DFT results

## polar o-HfO₂ with 3.12% of the cations replaced by Mg and 1.56% of the O sites left vacant as compensation, biaxially strained (-2%) (111) film, single Hf₃₁MgO₆₃ SQS, coherent polarization reversal by exchange of the polar and nonpolar spacer layers
r2SCAN results
remark: not checked against measurements; the band's highest image may be no saddle
energy barrier for polarization reversal: 58.1 meV per formula unit

## free pair of neutral neon and selenium atoms, lowest potential curve found, separated-atom asymptote set to zero
scalar-relativistic r²SCAN results
remark: not checked against measurements
interaction potential at an internuclear distance of 1.6 Å: 4.432 eV
interaction potential at an internuclear distance of 1.8 Å: 2.660 eV
interaction potential at an internuclear distance of 2 Å: 1.542 eV
interaction potential at an internuclear distance of 2.2 Å: 0.749 eV
interaction potential at an internuclear distance of 2.4 Å: 0.350 eV
interaction potential at an internuclear distance of 2.6 Å: 0.154 eV

## shorted FeCAP made of (001)-oriented Pca21 Hf₀.₅Zr₀.₅O₂ and Rh(110) electrodes, 8 cation planes thick, ordered alloy, fcc Rh strained to fit the film, abrupt single-domain model, polarization counted from cubic fluorite, polarized from bottom to top, with one O vacancy in the outermost layer at the top interface, one per 79 Å², neutral cell, planes counted from the interface that the polarization points away from
r²SCAN+rVV10 results
remark: not checked against measurements
out-of-plane polar cation–anion displacement in cation layer 2: 0.29 Å
out-of-plane polar cation–anion displacement in cation layer 3: 0.30 Å
out-of-plane polar cation–anion displacement in cation layer 4: 0.30 Å
out-of-plane polar cation–anion displacement in cation layer 5: 0.30 Å
out-of-plane polar cation–anion displacement in cation layer 6: 0.30 Å
out-of-plane polar cation–anion displacement in cation layer 7: 0.32 Å

## alpha-quartz SiO₂, Re_Si, net spin moment: 1 μB for charge +2, 2 μB for charge +1
HSE06 results
remark: from an extrapolated curve; such barriers missed their lab check, and real ones can be far lower
classical hole capture barrier at charge +1 from the configuration coordinate diagram: 0.02 eV